DFT results

With SCAN, we obtain for AuWZr₂ in No. 225 a density of states within about 0.2 eV of the Fermi level of 0.762 states/eV per atom and a mean Fermi velocity of 4.315 10⁵ m/s. Calculations on NiPtY₂ in No. 123 with HSE06 yield an energy of formation of -0.9 eV per atom. With HSE06, we obtain for GaCa₃N in No. 221 a volume of 23 Å³ per atom. With mBEEF, we obtain for ZnHgMg₂Te₂Se₂ in No. 25 a volume of 29 Å³ per atom. With MACE-MPA-0 (machine-learned potential), we obtain for Cs₆OTe₂ in No. 164 an elastic constant C44 of 3.37 GPa, a Poisson's ratio (Hill average) of 0.307, a longitudinal speed of sound in a polycrystal of 2.033 km/s, a transverse speed of sound in a polycrystal of 1.073 km/s and an elastic Debye temperature of 100.8 K. Calculations on Sn₃SiGe₄ in No. 38 (biaxially strained by +1% in the (100) plane, cell otherwise fixed) with r²SCAN-L yield a density of states within about 0.2 eV of the Fermi level of 0.063 states/eV per atom. Calculations on K2SrTa2O7 in I4/mmm (at 9 GPa) with HSE06 yield a theoretical smallest direct gap of 3.973 eV. Calculations on SnPdF₆ in No. 166 with HSE06 yield a theoretical smallest direct gap of 2.417 eV and a hole mass (harmonic mean over directions) of 1.573 m_e. Calculations on CoFe₃MnSc in No. 160 with LDA yield a net moment of 1.7 μB per atom. Calculations on BiMnLaO₆ in No. 149 with HSE06 (remark: not the ground state) yield an energy of formation of -1.9 eV per atom. Calculations on NbHf₂CN in No. 160 with PET-MAD-S 1.6 (machine-learned potential) (remark: without LO-TO splitting) yield a top optical phonon of 590 cm⁻¹. With r2SCAN, we obtain for AlPdMg₂ in No. 194 a theoretical band gap of 0.0 eV. With GFN1-xTB (tight binding), we obtain for Ga₄BAs₅ in No. 119 a volume of 22 Å³ per atom. With r2SCAN, we obtain for titanium nitride in No. 187 a lowest optical phonon at the zone centre (negative if imaginary) of 477.0 cm⁻¹. Calculations on Ag₄ScMg₃ in No. 123 with MACE-MPA-0 (machine-learned potential) yield a shear modulus (Hill average) of 25.73 GPa, a Young's modulus (Hill average) of 67.42 GPa, an elastic constant C11 of 108.6 GPa, an elastic constant C12 of 23.11 GPa, an elastic constant C13 of 50.71 GPa and an elastic constant C33 of 68.66 GPa. Calculations on Cs₂SI₃ClBr₂ in No. 42 with PET-MAD-S 1.6 (machine-learned potential) yield a volume of 38 Å³ per atom.